| formula | case | functional | remark | result |
|---|---|---|---|---|
| a free-standing (100) film of 6 cation layers cut from non-polar orthorhombic (Pbcn) HfO2 | indexed on a 4.9 × 5.7 × 5.2 Å cell, with 1 HF taken up on each face per 30 Å² cell | r2SCAN+rVV10 | not checked against measurements | vertical distance from cation layer 1 to cation layer 2, counted from the surface and averaged over the upper and lower faces 2.450 Å; vertical distance from cation layer 2 to cation layer 3, counted from the surface and averaged over the upper and lower faces 2.453 Å; vertical distance from cation layer 3 to cation layer 4, counted from the surface and averaged over the upper and lower faces 2.447 Å |
| isolated slab with 8 metal-atom layers built from bulk ferroelectric Pca21 Hf<sub>0.5</sub>Zr<sub>0.5</sub>O<sub>2</sub> in the (101) orientation | polar axis c, Hf and Zr in alternate planes, with 2 × (F⁻ added on the positive face and O replaced by F on the negative face) per 37 Å² cell | r2SCAN+rVV10 | not checked against measurements; it may have no barrier to the lower form; only metastable | d_1,2 (cation layers numbered from the P+ surface) 1.694 Å; d_2,3 (cation layers numbered from the P+ surface) 1.865 Å; d_3,4 (cation layers numbered from the P+ surface) 1.742 Å; d_4,5 (cation layers numbered from the P+ surface) 1.774 Å; d_5,6 (cation layers numbered from the P+ surface) 1.820 Å; d_6,7 (cation layers numbered from the P+ surface) 2.006 Å |
| freestanding (100)-oriented film of rocksalt AlN (Fm-3m, 12 cation layers thick) | bare | r2SCAN+rVV10 | not checked against measurements | vertical distance from cation layer 1 to cation layer 2, counted from the surface and averaged over the upper and lower faces 1.980 Å; vertical distance from cation layer 2 to cation layer 3, counted from the surface and averaged over the upper and lower faces 2.024 Å; vertical distance from cation layer 3 to cation layer 4, counted from the surface and averaged over the upper and lower faces 2.014 Å; vertical distance from cation layer 4 to cation layer 5, counted from the surface and averaged over the upper and lower faces 2.016 Å; vertical distance from cation layer 5 to cation layer 6, counted from the surface and averaged over the upper and lower faces 2.016 Å; vertical distance from cation layer 6 to cation layer 7, counted from the surface and averaged over the upper and lower faces 2.016 Å |
| a free-standing (110) film of 10 cation layers cut from polar orthorhombic (Pca21) ZrO2 | polar axis c, bare | r2SCAN+rVV10 | not checked against measurements | vertical distance from cation layer 1 to cation layer 2, counted from the surface and averaged over the upper and lower faces 1.328 Å; vertical distance from cation layer 2 to cation layer 3, counted from the surface and averaged over the upper and lower faces 2.208 Å; vertical distance from cation layer 3 to cation layer 4, counted from the surface and averaged over the upper and lower faces 1.524 Å; vertical distance from cation layer 4 to cation layer 5, counted from the surface and averaged over the upper and lower faces 2.093 Å; vertical distance from cation layer 5 to cation layer 6, counted from the surface and averaged over the upper and lower faces 1.568 Å |
| free-standing α-Al<sub>2</sub>O<sub>3</sub>(10-10) slab (corundum, R-3c) with 12 cation layers | indexed on a 4.8 × 4.8 × 13.0 Å cell, with 2 × (O added as a peroxide) on each face per 62 Å² cell | r2SCAN+rVV10 | not checked against measurements | vertical distance from cation layer 1 to cation layer 2, counted from the surface and averaged over the upper and lower faces 1.452 Å; vertical distance from cation layer 2 to cation layer 3, counted from the surface and averaged over the upper and lower faces 1.400 Å; vertical distance from cation layer 3 to cation layer 4, counted from the surface and averaged over the upper and lower faces 1.344 Å; vertical distance from cation layer 4 to cation layer 5, counted from the surface and averaged over the upper and lower faces 1.388 Å; vertical distance from cation layer 5 to cation layer 6, counted from the surface and averaged over the upper and lower faces 1.360 Å; vertical distance from cation layer 6 to cation layer 7, counted from the surface and averaged over the upper and lower faces 1.378 Å |
| a free-standing (11-20) film of 6 cation layers cut from α (corundum, R-3c) Ga2O3 | indexed on a 5.0 × 5.0 × 13.4 Å cell, with 2 H2O taken up on each face per 39 Å² cell | r2SCAN+rVV10 | not checked against measurements | vertical distance from cation layer 1 to cation layer 2, counted from the surface and averaged over the upper and lower faces 2.513 Å; vertical distance from cation layer 2 to cation layer 3, counted from the surface and averaged over the upper and lower faces 2.493 Å; vertical distance from cation layer 3 to cation layer 4, counted from the surface and averaged over the upper and lower faces 2.496 Å |
| freestanding anatase (I41/amd) TiO<sub>2</sub> (100) slab with 3 cation layers | bare | r2SCAN+rVV10 | not checked against measurements; it may have no barrier to the lower form; only metastable | vertical distance from cation layer 1 to cation layer 2, counted from the surface and averaged over the upper and lower faces 1.813 Å |
| free-standing rutile (P42/mnm) GeO<sub>2</sub>(101) slab with 3 cation layers | bare | r2SCAN+rVV10 | not checked against measurements; it may have no barrier to the lower form; only metastable | vertical distance from cation layer 1 to cation layer 2, counted from the surface and averaged over the upper and lower faces 2.429 Å |